Computed values

formula	space group	case	experiment	method	remark	result
SnSbSe	Pnna	on the lattice of SnAsSe	-	LDA	-	calculated min. direct gap 0.896 eV
NbCo3Si2	P4/mmm	-	-	PBEsol	-	average DOS within approximately ±0.2 eV of the Fermi level 0.681 states/eV per atom; spin polarisation in the vicinity of the Fermi level -1.21 %; maximum local spin moment 0.255 μ_B
Bi2Se3O10	C2/c, #15	-	-	rMS-RPBEl	doubtful: it includes the strain energy of another functional's geometry	E_f -0.8 eV/atom
Rh4VMn3	Im-3m, #229	-	-	r2SCAN	-	volume 14 A^3/atom
Nb5Se2	I4/mmm	-	-	rVV10	-	average DOS within approximately ±0.2 eV of the Fermi level 0.806 states/eV per atom; Voigt–Reuss–Hill shear modulus 26.09 GPa; VRH-averaged elastic modulus E 70.66 GPa; elastic stiffness c11 219.7 GPa; elastic stiffness c12 97.13 GPa; elastic stiffness c13 32.96 GPa
Ba2ZnAsSb	Cmc21	-	-	PET-OMAD-S (machine-learned potential)	-	bulk modulus B_0 31 GPa
Cr3V3Sb2	R32, #155	-	-	WC	-	calculated E_gap 0.0 eV
Hf2NbVN4	P-1	P-1 order with 80% unlike pairs	-	PBEsol	-	volume 11 A^3/atom
scheelite-type BaMoO4	I41/a	+3% uniaxial strain along [100]	unstrained BaMoO4 (scheelite, I41/a): optical gap 4.5 eV (powder, ball-milled 5 h at 500 rpm, crystallite size 24 nm, UV-Vis absorption)	r2SCAN+rVV10	-	calculated E_gap 4.5 eV
Zn3Hg2MgCaS7	Cm, #8	at 1 gigapascals	-	HSE06	-	longest S bond length in the first coordination shell 2.688 angstrom; volume strain ε_V -1.593 %
MnNa2F6	P-31m, #162	opposite spins on successive (11-20) layers	-	HSE06	-	calculated E_gap 5.4 eV
In2AgAu2Pd3	R3m, #160	-	-	SevenNet-0 (machine-learned potential)	-	E_f -0.3 eV/atom
GaCu6La2	P-3m1, #164	-	-	PET-MAD-S 1.6 (machine-learned potential)	-	E_f -0.2 eV/atom
Pd2Rh7Ni	C2, #5	ε_biax = +1.6% in the (001) plane	-	HSE06	-	magnetization M 1.2 μB per atom
Al3MnZr3Si2	P-62m, #189	-	-	r2SCAN	-	bulk modulus B_0 136 GPa
C6H6INO	P21	at 1.5 GPa	-	rVV10	-	volume 10 A^3/atom
Sn3Hf2S6Se4	P3m1, #156	at 2 gigapascals	-	r2SCAN+D3(BJ)	-	calculated min. direct gap 1.503 eV
GaAlNb2	Fdd2, #43	-	-	PBEsol	-	calculated E_gap 0.0 eV
Pt2VSe3Te3	P3m1, #156	-	-	rev-vdW-DF2	-	calculated E_gap 0.0 eV
LaCdSrBaTe4	Imma, #74	Imma configuration, 100% heteroatomic pairs	-	WC	-	average DOS within approximately ±0.4 eV of the Fermi level 0.556 states/eV per atom
CdI2-type SnSe2	-	-	formation enthalpy -124.7 kJ/mol, or -0.4308 eV/atom (298 K)	AM05	doubtful: it includes the strain energy of another functional's geometry	E_f -0.4 eV/atom
Pd4CaO8	R-3m, #166	ε_biax = -1.5% in the (0001) plane	-	BEEF-vdW	-	volume 14 A^3/atom
GeNH6F	R3m, #160	-	-	LDA	-	calculated E_gap 4.7 eV
Sn8Au2Pd3Cu	Pm, #6	-	-	HSE06	-	calculated E_gap 0.0 eV